Simulation summary

crystal  symmetry  method  remark  formation energy [eV per atom]
V₆AlSn  P-3  r²SCAN  -  -0.1
Co₃CuInBi  P3m1  TM  doubtful: it includes the strain energy of another functional's geometry  0.3
LiScO₂ (lithium scandate)  R-3m  GGA-PBEsol  -  -2.9
La2FeIr4Pb3  P-4m2  optB88-vdW  doubtful: it includes the strain energy of another functional's geometry  0.0
LaNiCd  P-62m  r²SCAN  -  -0.3
Be₂Sn₂P₃Bi  C2  GGA-PBEsol  -  -0.1
Ba2Cu2Cr2TeS5  Pm  HSE  -  -1.2
Hf₄Mo  C2/m  HSE  -  0.1
MoCo₂NiSi₅  Cm  OFR2  doubtful: it includes the strain energy of another functional's geometry  -0.4
Y₂InGa₂Sb₅  I4mm  LAK  doubtful: it includes the strain energy of another functional's geometry  -0.3
Sr₂Lu₂O₅  P4/mmm  SevenNet-l3i5+D3(BJ) (machine-learned potential)  -  -3.2
Mg4La4BiSb3O2  Amm2  DFT-LDA  doubtful: it includes the strain energy of another functional's geometry  -1.4
Co₂Ag₃Al₃  P4/mmm  GGA-PBEsol  -  -0.1
IrSbTe  P2₁/c  GGA-PBEsol  -  -0.4
HfIrSi  P-62m  MACE-MPA-0 (machine-learned potential)  -  -1.0
BaYSe₂H  P4/mmm  mBEEF  -  -1.8
Ti3VCN  Amm2  MACE-MPA-0 (machine-learned potential)  -  -1.0
Ba₂ZrS₂Te₂  I4/mmm  GGA-PBEsol  -  -1.8
BaMn₂PBi  I4mm  rMS-RPBEl  not the ground state; doubtful: it includes the strain energy of another functional's geometry  -0.4
YZrNO2  I212121  SCAN+rVV10  doubtful: it includes the strain energy of another functional's geometry  -3.2
SnBi₃O₇  C222₁  OFR2  doubtful: it includes the strain energy of another functional's geometry  -1.3
Ni3AuSn3  Cm  DFT-LDA  doubtful: it includes the strain energy of another functional's geometry  -0.2
ordered Mg₀.₅Cd₀.₅Se  I-42d  DFT-LDA  -  -0.9
Sc₅Au₃  P4/mmm  GGA-PBEsol  -  -0.6